DFT results

formula & symmetry & theory & result \\
\hline
C$_{16}$H$_{12}$N$_{2}$NiO$_{8}$S$_{4}$ & P$\bar{1}$ & r2SCAN+SOC & split-off energy Δ$_{so}$ 0.17 eV; SOC-induced valence-band spin splitting 0.00 meV; k-linear spin-splitting coefficient of the valence band 0.00 eV Å; SOC-induced conduction-band spin splitting 0.00 meV; linear spin-splitting coefficient of the conduction band 0.00 eV Å \\
Zn$_{3}$BeS$_{4}$ & P$\bar{4}$3m & r2SCAN+SOC & split-off energy Δ$_{so}$ 0.065 eV; SOC-induced valence-band spin splitting 0.00 meV; SOC-induced conduction-band spin splitting 0.00 meV \\
MgCd2S3 & Cmc21 & r2SCAN+SOC & split-off energy Δ$_{so}$ 0.057 eV; SOC-induced valence-band spin splitting 0.00 meV; SOC-induced conduction-band spin splitting 0.00 meV \\
Hg$_{2}$O$_{2}$HBr & Cmmm & r2SCAN+SOC & split-off energy Δ$_{so}$ 0.46 eV; SOC-induced valence-band spin splitting 0.00 meV; k-linear spin-splitting coefficient of the valence band 0.00 eV Å; SOC-induced conduction-band spin splitting 0.00 meV; linear spin-splitting coefficient of the conduction band 0.00 eV Å \\
francium chloride (FrCl) & Fm$\bar{3}$m & r2SCAN+SOC & split-off energy Δ$_{so}$ 0.46 eV; SOC-induced valence-band spin splitting 0.00 meV; k-linear spin-splitting coefficient of the valence band 0.00 eV Å; SOC-induced conduction-band spin splitting 0.00 meV; linear spin-splitting coefficient of the conduction band 0.00 eV Å \\
Fr$_{2}$AgIrF$_{6}$ & Fm$\bar{3}$m & r2SCAN+SOC & split-off energy Δ$_{so}$ 0.67 eV; SOC-induced valence-band spin splitting 0.00 meV; k-linear spin-splitting coefficient of the valence band 0.00 eV Å; SOC-induced conduction-band spin splitting 0.00 meV; linear spin-splitting coefficient of the conduction band 0.00 eV Å \\
LiBa$_{4}$Pa$_{3}$S$_{12}$ & Im$\bar{3}$m & r2SCAN+SOC & split-off energy Δ$_{so}$ 0.046 eV; SOC-induced valence-band spin splitting 0.00 meV; k-linear spin-splitting coefficient of the valence band 0.00 eV Å; SOC-induced conduction-band spin splitting 0.00 meV; linear spin-splitting coefficient of the conduction band 0.00 eV Å \\
CuCd$_{2}$GaTe$_{4}$ & I$\bar{4}$2m & r2SCAN+SOC & split-off energy Δ$_{so}$ 0.58 eV; SOC-induced valence-band spin splitting 0.00 meV; k-linear spin-splitting coefficient of the valence band 0.06 eV Å; SOC-induced conduction-band spin splitting 0.00 meV \\
K6BrF5 & C2/m & r2SCAN+SOC & split-off energy Δ$_{so}$ 0.38 eV; SOC-induced valence-band spin splitting 0.00 meV; k-linear spin-splitting coefficient of the valence band 0.00 eV Å; SOC-induced conduction-band spin splitting 0.00 meV; linear spin-splitting coefficient of the conduction band 0.00 eV Å \\
Sr$_{2}$Ca$_{2}$Sb$_{2}$S & I4/mmm & r2SCAN+SOC & split-off energy Δ$_{so}$ 0.53 eV; SOC-induced valence-band spin splitting 0.00 meV; k-linear spin-splitting coefficient of the valence band 0.00 eV Å; SOC-induced conduction-band spin splitting 0.00 meV; linear spin-splitting coefficient of the conduction band 0.00 eV Å \\
Li$_{3}$LuS$_{3}$ & R$\bar{3}$ & r2SCAN+SOC & split-off energy Δ$_{so}$ 0.10 eV; SOC-induced valence-band spin splitting 0.00 meV; k-linear spin-splitting coefficient of the valence band 0.00 eV Å; SOC-induced conduction-band spin splitting 0.00 meV; linear spin-splitting coefficient of the conduction band 0.00 eV Å \\
BaZn$_{2}$As$_{2}$ & P$\bar{3}$m1 & r2SCAN+SOC & split-off energy Δ$_{so}$ 0.29 eV; SOC-induced valence-band spin splitting 0.00 meV; k-linear spin-splitting coefficient of the valence band 0.00 eV Å; SOC-induced conduction-band spin splitting 0.00 meV; linear spin-splitting coefficient of the conduction band 0.00 eV Å \\
BaSr2S3 & P-3m1 & r2SCAN+SOC & split-off energy Δ$_{so}$ 0.11 eV; SOC-induced valence-band spin splitting 0.00 meV; k-linear spin-splitting coefficient of the valence band 0.00 eV Å; SOC-induced conduction-band spin splitting 0.00 meV; linear spin-splitting coefficient of the conduction band 0.00 eV Å \\
Cu3N & Pm-3m & r2SCAN+SOC & split-off energy Δ$_{so}$ 0.10 eV; SOC-induced valence-band spin splitting 0.00 meV; k-linear spin-splitting coefficient of the valence band 0.00 eV Å; SOC-induced conduction-band spin splitting 0.00 meV; linear spin-splitting coefficient of the conduction band 0.00 eV Å \\
Mg2ZnAs2 & P3m1 & r2SCAN+SOC & split-off energy Δ$_{so}$ 0.28 eV; SOC-induced valence-band spin splitting 4 meV; k-linear spin-splitting coefficient of the valence band 0.18 eV Å; SOC-induced conduction-band spin splitting 3 meV \\
chalcopyrite zinc germanium phosphide & I$\bar{4}$2d & r2SCAN+SOC & split-off energy Δ$_{so}$ 0.071 eV; SOC-induced valence-band spin splitting 0.00 meV; SOC-induced conduction-band spin splitting 0.00 meV \\